First-principles data

## TaMo4 [I4/m], Ti substituting for Ta, 1 in 5
LDA results
a-axis length: 7.011 Å
c-axis length: 3.135 Å
⟨d⟩ from the doped site to its 8 NNs: 2.724 Å
ΔV/V (per-atom volumes): -0.593 %

## Al5PAs4 [I-4m2], Sn substituting for Al (site 3 of 3), 1 in 25
PBEsol results
a-axis length: 3.996 Å
c-axis length: 28.20 Å
⟨d⟩ from the doped site to its 4 NNs: 2.603 Å
ΔV/V (per-atom volumes): 0.492 %

## spinel ZnGa2O4 [Fd-3m, no. 227]
r2SCAN results
a-axis length: 8.348 Å
measured: a = 8.34 Å (H1_1 (spinel type), diffraction)

## ordered Hf0.25Zr0.75O2 [P-4m2, no. 115], La_{Zr} (site 1 of 2), 8.33% La substitution
PBEsol results
a-axis length: 3.605 Å
c-axis length: 10.41 Å
⟨d⟩ from the doped site to its 4 NNs: 2.357 Å
ΔV/V (per-atom volumes): 2.279 %

## TaW2HfSe8 [P-6m2, no. 187]
PBE+D3(BJ) results
a-axis length: 3.399 Å
c-axis length: 25.43 Å

## RbKTl4Bi2 [R-3m]
PBEsol results
a-axis length: 5.686 Å
c-axis length: 27.68 Å

## SnPbO2 [P4/nmm, no. 129]
rev-vdW-DF2 results
a-axis length: 3.928 Å
c-axis length: 10.01 Å
crystal density: 7.694 g/cc
average nearest-neighbour interatomic distance: 2.279 Å
average interlayer spacing: 5.006 Å

## LiCoAs [P4/nmm, no. 129]
PBEsol results
a-axis length: 3.691 Å
c-axis length: 6.067 Å

## In4NSb3 [Amm2, no. 38], Si_{Sb} (site 2 of 2), 8.33% Si substitution
LDA results
a-axis length: 4.219 Å
b: 8.603 Å
c-axis length: 12.12 Å
⟨d⟩ from the doped site to its 4 NNs: 2.562 Å
ΔV/V (per-atom volumes): -1.772 %

## ordered Hg0.2Zn0.8S [Cm, no. 8], As_{S} (site 3 of 5), 1/15 substitution
PBEsol results
a-axis length: 6.655 Å
b: 3.842 Å
c-axis length: 16.19 Å
⟨d⟩ from the doped site to its 4 NNs: 2.482 Å
ΔV/V (per-atom volumes): 0.675 %

## Si3CSn2 [Imm2]
PBEsol results
a-axis length: 3.916 Å
b: 3.764 Å
c-axis length: 16.60 Å
crystal density: 4.528 g/cc
average nearest-neighbour interatomic distance: 2.301 Å
C–neighbour distance averaged over the 4 closest atoms: 2.183 Å

## t-HfO2
PBEsol results
a-axis length: 3.552 Å
c-axis length: 5.130 Å